First-principles data

the gas-phase silylation Al(CH3)2Cl + Si2H6 → Al(SiH3)(CH3)Cl + SiH3CH3 / ωB97M-V//ωB97X-D3(BJ) / Eckart-barrier tunneling enhancement factor at the highest saddle point at 100 °C 1.1 / Eckart-barrier tunneling enhancement factor at the highest saddle point at 200 °C 1 / Eckart-barrier tunneling enhancement factor at the highest saddle point at 300 °C 1 / Eckart-barrier tunneling enhancement factor at the highest saddle point at 400 °C 1
one N atom replacing one O atom in amorphous In-Ga-Zn oxide (In:Ga:Zn atomic ratio 2:1:1), original O-site coordination: 1 Zn + 3 In at 1.98, 2.07, 2.15 and 2.28 Å, respectively / DFT (r2SCAN) (remark: a learned potential made the glass; not checked against measurements, and a related check on crystals missed; one site in one model) / trap level E_t − E_v (-1/+1) 0.77 eV
hcp-Ti symmetric tilt GB, GB plane (22-41), tilt axis [1-100] / RPBE (remark: not checked against measurements; the work of separation may be too high; may not be converged; may depend on the cell's size) / separation energy 3.07 J m⁻²
monoclinic HfO2 (space group P21/c), Nb on Hf's site, charge -1, spin 1, about C1 symmetry, nucleus: Hf with 7 O at 2.06 to 2.25 Å, 3.38 Å from the atom with the most spin / DD-PBE0 on HSE06 geometries (remark: hardly checked against measurements for such a metal; the isotropic part lacks core polarization) / Hf-177 isotropic HFCC 3.46 MHz / dipolar ¹⁷⁷Hf hyperfine coupling constant T (A∥ = a_iso + 2T) 0.20 MHz
Ti–Au pair (neutral atoms, isolated), pair potential normalized to the Coulomb repulsion of the bare nuclei, lowest electronic state obtained / scalar-relativistic r2SCAN (remark: not checked against measurements) / screening function φ(0.3 Å) 0.117 / screening function φ(0.35 Å) 0.0912 / screening function φ(0.4 Å) 0.0714 / screening function φ(0.45 Å) 0.0565 / screening function φ(0.5 Å) 0.0454 / screening function φ(0.6 Å) 0.0303
CH₃C(O)NCH* + O* → CH₃C(O)NC* + OH* on Ru(0001) / harmonic transition-state theory on optB88-vdW//rev-vdW-DF2 (remark: the same calculation in rev-vdW-DF2 missed its lab check on barriers) / log10 of the forward rate coefficient in s⁻¹ per surface site at 200 °C, for unit coverages of the reactants -3.5 / log10 of the forward rate coefficient in s⁻¹ per surface site at 300 °C, for unit coverages of the reactants -0.4 / log10 of the forward rate coefficient in s⁻¹ per surface site at 400 °C, for unit coverages of the reactants 1.8 / log10 of the reverse rate coefficient in s⁻¹ per surface site at 300 °C, for unit coverages of the reacting species 2.4
an intermediate of the gas-phase reaction Hf(CH3O)(MeCp)2(CH3) + cyclo[NHSiH2NHSiH2] → Hf(NHSiH2NHSiH2OCH3)(MeCp)2(CH3), singlet, with both the old and the new bonds; second reactant: a molecular model of a silazane ring of two Si; surface modeled: silicon nitride / PW6B95-D3(BJ)//ωB97X-D3(BJ) (remark: not checked against measurements; a structure keeps a stray imaginary mode) / enthalpy relative to the separated reactants at 298 K -72.5 kJ mol⁻¹
aqueous oxidation of the Si-Si bond of SiH2(SiH3)-SiH3 (a cluster model of silicon) by H2O2 with H3O⁺, 3 more explicit waters, c(etchant) = 1 mol/L, etchant preassembled, oxidation in one step / ωB97M-V/C-PCM//B3LYP-D4 (remark: this method missed its lab check) / free energy of the pre-reaction complex with respect to the isolated reactants at 25 °C 30.0 kJ mol⁻¹ / free energy of the product complex with respect to the isolated reactants at 25 °C -479.6 kJ mol⁻¹
gaseous SiMeCl, name: chloro(methyl)silicon / binary-encounter-Bethe (BEB) theory on Hartree-Fock orbitals with an ωB97M-V threshold (remark: not checked against measurements) / k_iz (Maxwellian, T_e = 2 eV) 3.8e-16 m³/s / k_iz (Maxwellian, T_e = 3 eV) 2.7e-15 m³/s / k_iz (Maxwellian, T_e = 5 eV) 1.6e-14 m³/s / k_iz (Maxwellian, T_e = 10 eV) 7.4e-14 m³/s
gas-phase ion-pair formation e⁻ + InH2(NEt2) → InH(NEt2)⁺ + H⁻ + e⁻ / PBE0-D3(BJ)//ωB97X-D3(BJ) (remark: not checked against measurements) / thermodynamic threshold (T = 0 K) 8.30 eV
bare W(110), reaction Hf(NMe2)4 → Hf(NMe2)3* + NMe2* (Hf(NMe2)4 = tetrakis(dimethylamido)hafnium) at a full inhibitor layer of bis(dimethylamino)dimethylsilane (bound by SiMe2(NMe2)2 → SiC4H12N* + C2H6N*; 1.3 per nm²), 1.48 nm² cell / r2SCAN+rVV10 (remark: not checked against measurements; the inhibitors move aside, over an unknown barrier) / adsorbed-product state energy with respect to the isolated reactants 0.93 eV
amorphous Ga-Zn-O with Ga:Zn = 1:1, O atom (bonded to 1 Ga and 3 Zn; 2.92 Å from the defect) at an O vacancy holding one H (charge -1; as H on metal; the missing O was bonded to 1 Ga and 3 Zn; nearest metals Ga at 1.5 Å, Zn at 1.7 Å, Zn at 1.8 Å, Zn at 2.0 Å and Ga at 3.3 Å) / LAK on r2SCAN geometries (remark: such values missed their lab check; a learned potential made the glass; metals trap two of the electrons, and in HSE06 such forms are almost never as stable as charge +1) / electric quadrupole coupling constant C_Q of the O-17 nucleus 2.15 MHz